Simulation summary

Ba2YTaO6 (Fm-3m), -1% uniaxial strain along [110]; PET-OMat-S (machine-learned potential); strain-induced change in total energy: 0.922 meV atom⁻¹; σ (uniaxial, tension positive): -1.911 GPa
TaAlSr<sub>2</sub>O<sub>6</sub> (P4/mmm), ε<sub>biax</sub> = +0.5% in the (001) plane; SevenNet-l3i5 (machine-learned potential); strain-induced change in total energy: 0.668 meV atom⁻¹; mean in-plane stress σ<sub>∥</sub> (positive = tensile): 1.716 GPa
Cd2SeSO8 (Amm2), -0.8% biaxial strain in the (001) plane; CHGNet 0.3.0+D3(BJ) (machine-learned potential); strain-induced change in total energy: 0.594 meV atom⁻¹; mean in-plane stress σ<sub>∥</sub> (positive = tensile): -0.847 GPa
Ni<sub>3</sub>Co<sub>3</sub>FeMn (R-3m), ε<sub>biax</sub> = -0.75% in the (0001) plane; MACE-MPA-0 (machine-learned potential); strain-induced change in total energy: 1.604 meV atom⁻¹; mean in-plane stress σ<sub>∥</sub> (positive = tensile): -3.094 GPa
2H-SiC (P63mc), -2% uniaxial strain along [1-100]; GFN1-xTB (tight binding); strain-induced change in total energy: 5.065 meV atom⁻¹; σ (uniaxial, tension positive): -7.165 GPa
Cd<sub>2</sub>OS (P3m1), ε<sub>biax</sub> = +3.6% in the (0001) plane; DFT (PBEsol); strain-induced change in total energy: 14.69 meV atom⁻¹; mean in-plane stress σ<sub>∥</sub> (positive = tensile): 3.182 GPa
Sn<sub>9</sub>Si<sub>7</sub> (Cm), +3.6% biaxial strain in (001), no Poisson relaxation; DFT-LDA; strain-induced change in total energy: 28.08 meV atom⁻¹; mean in-plane stress σ<sub>∥</sub> (positive = tensile): 4.324 GPa
Hg<sub>2</sub>Cd<sub>4</sub>SSe<sub>5</sub> (P3m1), -1% uniaxial deformation along [0001]; PET-OMat-S (machine-learned potential); strain-induced change in total energy: 0.524 meV atom⁻¹; σ (uniaxial, tension positive): -0.570 GPa
tetragonal TiNbCuRuAl4 (P-4m2, #115), +3% uniaxial strain along [100]; PET-OMAD-S (machine-learned potential); strain-induced change in total energy: 1.320 meV atom⁻¹; σ (uniaxial, tension positive): 0.552 GPa
α-Si<sub>3</sub>N<sub>4</sub> (P31c), ε<sub>biax</sub> = +2% in the (0001) plane; DFT (PBE); strain-induced change in total energy: 12.16 meV atom⁻¹; mean in-plane stress σ<sub>∥</sub> (positive = tensile): 9.111 GPa
Zn<sub>2</sub>SnMgO<sub>4</sub> (P-42m), -1.6% uniaxial deformation along [001]; PBE+D3 (remark: doubtful: it includes the strain energy of another functional's geometry); strain-induced change in total energy: 0.540 meV atom⁻¹
MnZnO2 (Pmc21), -1% biaxial strain in the (001) plane; rigid-ion Morse (force field); strain-induced change in total energy: 0.970 meV atom⁻¹; mean in-plane stress σ<sub>∥</sub> (positive = tensile): -1.267 GPa
V2CrTa3C6 (C2/m), +2.4% biaxial strain in the (100) plane, other dimensions held; PET-OMat-S (machine-learned potential); strain-induced change in total energy: 21.82 meV atom⁻¹; mean in-plane stress σ<sub>∥</sub> (positive = tensile): 13.92 GPa
Nb<sub>2</sub>TaN<sub>3</sub> (R32), ε<sub>biax</sub> = -3% in the (0001) plane; DFT (PBE); strain-induced change in total energy: 50.20 meV atom⁻¹; mean in-plane stress σ<sub>∥</sub> (positive = tensile): -25.36 GPa
Sn<sub>6</sub>In<sub>3</sub>PdAu<sub>2</sub> (Cm), ε<sub>biax</sub> = -1.5% in the (100) plane; PET-OMAD-S (machine-learned potential); strain-induced change in total energy: 2.114 meV atom⁻¹; mean in-plane stress σ<sub>∥</sub> (positive = tensile): -0.903 GPa
wurtzite GaAs (P63mc), -1.5% biaxial strain in the (0001) plane; MACE-MPA-0 (machine-learned potential); strain-induced change in total energy: 5.058 meV atom⁻¹; mean in-plane stress σ<sub>∥</sub> (positive = tensile): -2.337 GPa
YLa<sub>3</sub>O<sub>6</sub> (Pm), ε<sub>biax</sub> = -1% in the (001) plane; DFT (r2SCAN); strain-induced change in total energy: 1.234 meV atom⁻¹; mean in-plane stress σ<sub>∥</sub> (positive = tensile): -1.131 GPa
GaP (R-3m), ε<sub>biax</sub> = -1.5% in the (0001) plane; MACE-MPA-0 (machine-learned potential); strain-induced change in total energy: 5.808 meV atom⁻¹; mean in-plane stress σ<sub>∥</sub> (positive = tensile): -3.100 GPa
V<sub>6</sub>GeSi (Pm-3), +0.5% uniaxial deformation along [001]; PET-OMat-S (machine-learned potential); strain-induced change in total energy: 0.105 meV atom⁻¹; σ (uniaxial, tension positive): 0.611 GPa
AlN (F-43m), +0.8% biaxial strain in the (001) plane; DFT (PBE); strain-induced change in total energy: 1.135 meV atom⁻¹; mean in-plane stress σ<sub>∥</sub> (positive = tensile): 2.107 GPa
Mo<sub>2</sub>W (P-3m1), +1.2% uniaxial deformation along [0001]; PET-OMAD-S (machine-learned potential); strain-induced change in total energy: 1.685 meV atom⁻¹; σ (uniaxial, tension positive): 2.808 GPa
rocksalt ZnO (Fm-3m), +4.5% biaxial strain in (001), no Poisson relaxation; rigid-ion Morse (force field); strain-induced change in total energy: 41.26 meV atom⁻¹; mean in-plane stress σ<sub>∥</sub> (positive = tensile): 13.88 GPa
MoHfN<sub>2</sub> (P-6m2), shear strain of +1.5% between the [11-20] and [0001] directions; MACE-MPA-0 (machine-learned potential); strain-induced change in total energy: 0.794 meV atom⁻¹; shearing stress: 1.534 GPa
A-type La<sub>2</sub>O<sub>3</sub>, ε<sub>biax</sub> = +0.75% in the (10-10) plane; r2SCAN+D4; strain-induced change in total energy: 0.521 meV atom⁻¹; mean in-plane stress σ<sub>∥</sub> (positive = tensile): 0.840 GPa
Cd3Hg3S4Se2 (Cm), -1.6% uniaxial strain along [100]; SevenNet-0 (machine-learned potential); strain-induced change in total energy: 0.837 meV atom⁻¹; σ (uniaxial, tension positive): -0.591 GPa
Sn<sub>3</sub>ZrS<sub>6</sub>Te<sub>2</sub> (Cm), ε<sub>biax</sub> = +3.6% in the (001) plane; DFT (PBE) (remark: doubtful); strain-induced change in total energy: 7.984 meV atom⁻¹
Si<sub>4</sub>Ge<sub>3</sub>C (P-43m), -0.5% uniaxial deformation along [111]; PET-OMAD-S (machine-learned potential); strain-induced change in total energy: 0.111 meV atom⁻¹; σ (uniaxial, tension positive): -0.552 GPa
ZrHfO<sub>4</sub> (P2<sub>1</sub>/m), ε<sub>biax</sub> = -0.8% in the (001) plane; PET-OMat-S+D3(BJ) (machine-learned potential); strain-induced change in total energy: 1.311 meV atom⁻¹; mean in-plane stress σ<sub>∥</sub> (positive = tensile): -2.395 GPa
Cd<sub>2</sub>Hg<sub>2</sub>S<sub>3</sub>Se (P3m1), ε<sub>biax</sub> = -0.5% in the (11-20) plane; Stillinger-Weber (force field); strain-induced change in total energy: 0.448 meV atom⁻¹; mean in-plane stress σ<sub>∥</sub> (positive = tensile): -0.568 GPa
Al<sub>3</sub>InN<sub>4</sub> (Cm), -3% uniaxial deformation along [010]; DFT (r2SCAN); strain-induced change in total energy: 10.06 meV atom⁻¹; σ (uniaxial, tension positive): -9.229 GPa
AlMgNi<sub>6</sub>C<sub>2</sub> (P4/mmm), ε<sub>biax</sub> = -1.5% in the (001) plane; PET-OMAD-S (machine-learned potential); strain-induced change in total energy: 6.268 meV atom⁻¹; mean in-plane stress σ<sub>∥</sub> (positive = tensile): -6.457 GPa
Ir2PtPdSi4 (Pm), +1.6% biaxial strain in the (001) plane, other dimensions held; PET-MAD-S 1.6 (machine-learned potential); strain-induced change in total energy: 9.109 meV atom⁻¹; mean in-plane stress σ<sub>∥</sub> (positive = tensile): 6.039 GPa